{"compound": "Cd2PI", "space_group": "P3m1", "system": "neutral P vacancy, 36-atom cell", "method": "PBEsol", "remark": "doubtful: the moment doesn't fit the electron count, so bands are partly filled on this k-mesh", "total magnetic moment per cell [μB]": 0.746, "highest spin moment of any atom [μB]": 0.054}
{"compound": "HfTi₄Se₁₀", "space_group": "P3̄m1, No. 164", "system": "Sb_{Se} (site 4 of 5), x_Sb = 3.33%", "method": "PBE+D3(BJ)", "DOS near E_F (about ±0.4 eV) [states/eV per atom]": 0.364}
{"compound": "YMn₆Sn₅Ge", "space_group": "P6̄m2, No. 187", "method": "PBEsol", "remark": "doubtful: it includes the strain energy of another functional's geometry", "alloy formation enthalpy from the P6/mmm parent compounds YMn₆Sn₆ and YMn₆Ge₆ [meV/atom]": 24.25}
{"compound": "TaNbFe4Al2", "space_group": "R-3m", "system": "(11-20) surface, 4.2 Å film", "method": "MACE-MPA-0 (machine-learned potential)", "surface energy σ [J/m²]": 2.28}